Computed values

compound; case; functional; remark; co-adsorption energy of both molecules before reaction (negative if bound) [eV]; reaction energy (from the separated reactants to the separated products) [eV]; reaction energy (from the separated reactants to the separated products, at the best site found) [eV]; reaction energy (from the separated reactants to the adsorbed products, before desorption) [eV]
α-quartz SiO₂(0001), fully dehydroxylated, Si–O–Si bridged; "etch step (*O)3SiF + HF(g) + HF(g) → (*O)2SiF2 + *OH + HF(g) (HF breaking the Si-O back bond, with a second HF as the proton's relay; once the site has reacted with 1 HF), 1.44 nm² supercell"; HSE06-D3(BJ)//r2SCAN+rVV10; not checked against measurements; -0.65; 0.27; -0.30; -0.03